First-principles data

Ga_As near the interface of Al₂O₃ on GaAs(001) with As termination (3.4 Å into the GaAs from interface 2, the lower As-terminated (001) face of GaAs against Al2O3, at a site bonded to 4 Ga) was studied in HSE06 (remark: one site in one model; not converged with the cell's size; this method missed its lab check), where its vertical level above valence band of GaAs (charge 0 to -1) equals 0.85 eV, its relaxation energy after the vertical transition (charge 0 to -1) equals 0.34 eV, its vertical level above valence band of GaAs (charge -1 to 0) equals 0.22 eV, its relaxation energy after the vertical transition (charge -1 to 0) equals 0.29 eV and its mass-weighted displacement ΔQ between the charge states (0/-1) equals 3.7 amu^½ Å.